DFT results

Task: estimate the r2SCAN+rVV10 with HSE06 band edges result for the I4/mmm In(101)/Fd-3m Ag2MoO4(111) interface (remark: this method failed a lab check: a barrier's change between two metals on one substrate).
Answer: n-type barrier height 0.957 eV and p-type barrier height 2.54 eV

Task: estimate the r2SCAN+rVV10 with HSE06 band edges result for monolayer MoSe2 on NbSe2 (remark: this method failed a lab check: a barrier's change between two contacts, against spectra).
Answer: n-type barrier height 1.64 eV and p-type barrier height 0.160 eV

Task: estimate the r2SCAN+rVV10 with HSE06 band edges result for the I4/mcm FeSn2(100)/P6_3mc GaN(10-10) interface (remark: this method failed a lab check: a barrier's change between two metals on one substrate).
Answer: n-type barrier height 1.19 eV and p-type barrier height 2.01 eV

Q: What does r2SCAN+rVV10 with HSE06 band edges give for C2/m TaSb2(001) on F-43m CdS(110) (remark: this method failed a lab check: a barrier's change between two metals on one substrate)?
A: The n-type barrier height is -0.0481 eV and the p-type barrier height is 2.16 eV.

Q: What does r2SCAN+rVV10 with HSE06 band edges give for the P-62m Pd2Si(0001)/Fd-3m C(111) interface (remark: this method failed a lab check: a barrier's change between two metals on one substrate)?
A: The n-type barrier height is 4.18 eV and the p-type barrier height is 1.13 eV.

Task: estimate the r2SCAN+rVV10 with HSE06 band edges result for Mo(111)/1L-Sb2Te3 (remark: the sheet didn't stay whole; this method failed a lab check: a barrier's change between two contacts, against spectra).
Answer: n-type barrier height -0.556 eV and p-type barrier height 1.29 eV

Q: What does r2SCAN+rVV10 with HSE06 band edges give for the YTaO4(010)–Ir(001) interface?
A: The n-type barrier height is 1.57 eV.

Q: What does r2SCAN+rVV10 with HSE06 band edges give for the P6_3/mmc Pm(0001)/R-3m MgAl2Se4(0001) interface (remark: this method failed a lab check: a barrier's change between two metals on one substrate; 4f levels left out)?
A: The n-type barrier height is 0.0760 eV and the p-type barrier height is 1.88 eV.

Task: estimate the r2SCAN+rVV10 with HSE06 band edges result for monolayer MoSe2 on TaS2 (remark: this method failed a lab check: a barrier's change between two contacts, against spectra).
Answer: n-type barrier height 1.76 eV and p-type barrier height 0.0444 eV

Q: What does r2SCAN+rVV10 with HSE06 band edges give for the Cmcm ZrSi2(010)/Fm-3m MgO(100) interface (remark: this method failed a lab check: a barrier's change between two metals on one substrate)?
A: The n-type barrier height is 2.34 eV and the p-type barrier height is 4.36 eV.

Q: What does r2SCAN+rVV10 with HSE06 band edges give for the P6_3/mmc Ru(10-10)/R-3m CuAlO2(01-12) interface (remark: this method failed a lab check: a barrier's change between two metals on one substrate)?
A: The n-type barrier height is 1.89 eV and the p-type barrier height is 1.61 eV.

Q: What does r2SCAN+rVV10 with HSE06 band edges give for the Fd-3m TiW(100) [bcc (100)]/F-43m BAs(110) interface (remark: this method failed a lab check: a barrier's change between two metals on one substrate)?
A: The n-type barrier height is 1.46 eV and the p-type barrier height is 0.291 eV.